elemental silicon (Fd-3m), ordered alloy with C substituting for 1 of 32 Si atoms, electrically neutral I-43m cell of Si₃₁C, shear loading along [11-2] on (111), fully relaxed apart from the imposed shear; PBEsol; true shear stress at a shear strain of 1.4%: 0.76 GPa; true shear stress at a shear strain of 3.5%: 1.83 GPa; true shear stress at a shear strain of 7%: 3.32 GPa; true shear stress at a shear strain of 10.5%: 4.48 GPa; true shear stress at a shear strain of 14%: 5.27 GPa; true shear stress at a shear strain of 17.5%: 5.82 GPa
aluminium nitride (P6₃mc), ordered alloy with C substituting for 1 of 8 N atoms, wurtzite structure, neutral Al8N7C cell of symmetry Cm, in shear on (10-10) along [-12-10], other stresses relaxed; PBEsol (remark: the magnetic moment jumps along the path; the cell distorts with no load, and only one orientation of that was followed); true shear stress at a shear strain of 21%: 13.6 GPa; true shear stress at a shear strain of 22.8%: 13.6 GPa; true shear stress at a shear strain of 24.5%: 13.0 GPa
GaAs (F-43m), ordered alloy with Mg on 1 of 8 Ga sites, neutral Ga7MgAs8 cell of symmetry F-43m, in shear on (111) along [11-2], other stresses relaxed; RPBE; true shear stress at a shear strain of 1.4%: 0.29 GPa; true shear stress at a shear strain of 3.5%: 0.73 GPa; true shear stress at a shear strain of 7%: 1.43 GPa; true shear stress at a shear strain of 10.5%: 2.10 GPa; true shear stress at a shear strain of 14%: 2.70 GPa; true shear stress at a shear strain of 17.5%: 3.20 GPa
gallium mononitride (P6₃mc), B4 structure, shear plane (0001), shear direction [1-100], other stresses relaxed to a constant 2 GPa hydrostatic tension, stress and strain as increments from the hydrostatic state; r²SCAN; true shear stress at a shear strain of 35.9%: 20.9 GPa